Simulation summary

According to PBEsol+D3, Ge1 S3 Sn1 Te1 in P1, #1 (remark: doubtful: it relaxed to a cell whose proportions differ from the given one's by over 8%) has a volume of 26 Å³/atom.
At the HISS level, S1 Se2 Sr3 (11-20) in P-3m1, #164 (10.8 Å film) shows a calculated smallest direct gap of 2.936 eV.
According to r2SCAN+D3(BJ)-ATM, As2 Ba1 Mg2 O8 in R-3, #148 has a calculated widest gap near the Fermi level of 4.580 eV and a calculated gap between filled and empty levels of 4.580 eV.
According to r2SCAN, an As-on-Se substitution (As_Se) (site 2 of 5) in Cd5 Se5 Te1 Zn1 in P1, #1 (1 in 10) has a lattice constant a of 4.279 Å, a lattice constant b of 7.128 Å, a lattice constant c of 11.51 Å, a mean distance from the doped site to its 4 nearest neighbours of 2.549 Å and a change in volume per atom of -0.298 %.
According to HSE06, BaCoTe2O8 in C2/m has a calculated band gap of 2.6 eV.
According to TASK, a (10-10) film of Ti6Bi2P (about 12 Å thick (on the ordered crystal's own axes), with Ta for the outermost Ti) has a calculated band gap of 0.0 eV.
At the HSE06 level, a Zr-on-La substitution (Zr_La) (4-fold site) in La5 Ru2 Sn1 in Fmmm, #69 (1 in 20) (remark: doubtful: it includes the strain energy of another functional's geometry) shows a substitution energy of 0.4 eV.
Experiment gives bulk ZnTa2O6 (Pbcn) a band gap of 4.36 eV. According to AM05, trirutile ZnTa2O6 (001) (4.6 Å film) has a calculated band gap of 0.7 eV.